Calculated properties

When a surface Ga atom (bonded to H and 3 O; 0.9 Å below the adsorbate-free surface's top heavy atom) beside reacted trisilylamine (split into H8NSi3 (on O) and H (on Ga)) on OH-terminated amorphous InGaZnO4 (6.9 OH nm⁻²) (coverage = 0.86/nm2) is calculated with r²SCAN+rVV10 (remark: one small patch, and a learned potential made the glass; the surface is metastable, as it has a lower form; other products may be lower), the d_Ga-H is 1.54 Å, the minimum bond distance r_min(Ga–O) is 1.84 Å and the longest Ga–O bond is 1.96 Å.

When the gas-phase EI fragmentation pathway C2H5I + e⁻ → C2H5 + I⁺ + 2e⁻ (parent molecule: iodoethane) is calculated with PBE0-D3(BJ)//ωB97X-D3(BJ), the thermochemical threshold at 0 K is 12.69 eV.

We ran LC-ωPBE-D3(BJ)/SMD//B3LYP-D4 with no outer waters on the aqueous equilibrium [RhCl4(H2O)2]⁻ + Cl⁻ ⇌ [RhCl5(H2O)]²⁻ + H2O (remark: the same calculation in ωB97M-V/SMD missed its lab check; the method's mean absolute error on like measurements is 8.8 log units) and found that its base-10 logarithm of the binding constant K at 25 °C is 2.8.

We ran RPBE-D3//r²SCAN+rVV10 on ZrCp(NMe2)3 adsorbed on Ge(100)-(2×1), with one Cl on each dimer atom (molecular adsorption, coverage 0.78 nm⁻²) (remark: not checked against measurements; the gap nearly closes, so it's sensitive to the cell and method; at best metastable, as a reacted form is lower in r2SCAN+rVV10) and found that its E_slab+ads − E_slab − E_ads,free is -0.63 eV.

When the S_Co defect in fluorite-type CoSi2 is calculated with RPBE (remark: not checked against measurements), the triply degenerate eigenvalue of the elastic dipole tensor (> 0 for dilatation of the crystal) is 10.3 eV.

We ran B3LYP-D4/C-PCM with 12 explicit outer waters on [Cu(C2H6O7P2)(H2O)3] in water (square pyramidal, doublet, ligand bound by 2 phosphoryl O, protonated at alcohol O and phosphoryl O ×2; ligand, in any protonation state: 1-hydroxyethane-1,1-diphosphonate) and found that its dav(Cu–O_phosphoryl) is 1.975 Å, its mean copper–oxygen distance for inner-sphere water ligands is 2.114 Å, its count of donated hydrogen bonds to outer-sphere water is 7 and its number of hydrogen bonds accepted from outer-sphere water molecules is 8.

When Au on C's site in 3C-SiC (F-43m) (charge +3, no free-carrier scattering, 1e20 defects/cm³) is calculated with HSE06 (partly with r²SCAN force constants) + T-matrix and Boltzmann transport (remark: the same calculation in r2SCAN missed its lab check on dopants that give free carriers; the defect's scattering is probably a little low; from a small supercell, whose images affect the defect strongly), the lattice thermal conductivity at room temperature with a boundary scattering length of 20 nm is 29.6 W/(m K), the lattice thermal conductivity at room temperature with a boundary scattering length of 100 nm is 65.1 W/(m K) and the lattice thermal conductivity at room temperature with a boundary scattering length of 1000 nm is 108 W/(m K).

We ran HSE06 (partly with r²SCAN force constants) + T-matrix and Boltzmann transport on the Ta_B defect in BN (#216) ([defect] = 1×10²⁰ cm⁻³, q = +2, ignoring scattering from mobile carriers) (remark: the same calculation in r2SCAN missed its lab check on dopants that give free carriers; from a small supercell, whose images affect the defect strongly) and found that its mean phonon-defect scattering rate at 3 THz (mass perturbation only) is 8.3 ns⁻¹, its mean phonon-defect scattering rate at 4 THz (mass perturbation only) is 66 ns⁻¹, its mean phonon-defect scattering rate at 6 THz (mass perturbation only) is 710 ns⁻¹, its mean phonon-defect scattering rate at 8 THz (mass perturbation only) is 120 ns⁻¹, its mean phonon-defect scattering rate at 12 THz (mass perturbation only) is 57 ns⁻¹ and its mean phonon-defect scattering rate at 16 THz (mass perturbation only) is 55 ns⁻¹.